Simulation summary

Task: estimate the r2SCAN+rVV10 result for WCl5 adsorbed on pristine Co(0001) (0.84 nm² supercell) (remark: its electronic state is in doubt).
Answer: difference in cell dipole moment, after minus before adsorption (positive if its positive end points outward) -0.16 e Å, adsorption-induced change in work function, ΔW 0.33 eV, ZPE correction to E_ads 0.01 eV and harmonic ΔS of adsorption at 250 °C and 1 bar -194 J/(mol K)

Task: estimate the r2SCAN+rVV10 result for an isolated slab of 6 cation layers cleaved from bulk Fm-3m fluorite CeO2 parallel to (100) (NH3 uptake: 1 per 29 Å² per face) (remark: not checked against measurements).
Answer: average bond length d_avg in cation layer 1 from the surface (mean of both sides of the slab) 2.308 Å, average bond length d_avg in cation layer 2 from the surface (mean of both sides of the slab) 2.347 Å and average bond length d_avg in cation layer 3 from the surface (mean of both sides of the slab) 2.349 Å

Q: What does r²SCAN give for Y on In's site in wurtzite InN [P63mc]?
A: The nearest-neighbor Y-N distance (charge state 0) is 2.24 Å and the Δr(Y) from the lattice site, q = 0 is 0.03 Å.

Task: estimate the PBEsol result for the Σ33 [11-2](714) symmetrical tilt grain boundary in face-centered cubic iridium (remark: not checked against measurements).
Answer: interfacial work of separation 4.87 J m⁻²